{"formula": "amorphous Si2N2O", "case": "reaction Si-N + HCl → Si-Cl + H-N of one molecule with one Si-N bond, at one 1.72 Å bond picked as typical, with the attacked Si bonded to 4 N, and the leaving N to 3 Si at angles of 118° and 128° to the bond, in the product", "xc": "r2SCAN+rVV10", "remark": "a learned potential made the glass; other bonds change too; the molecule splits at another bond first; the attacked bond doesn't fully break", "Si(attacked)–N(leaving) distance [Å]": 1.91, "distance from the molecule-derived Cl to the attacked Si site [Å]": 2.23, "distance of the transferred hydrogen atom from the molecule's chlorine atom [Å]": 3.86, "interatomic distance between the departing N and the migrating H [Å]": 1.04}